Computed values

crystal, space group, method, remark, mixing energy relative to Y3C2 and Sc3C2 in the P-3m1 structure [meV per atom]
YSc2C2, P-3m1, rVV10, doubtful: it includes the strain energy of another functional's geometry, 32.18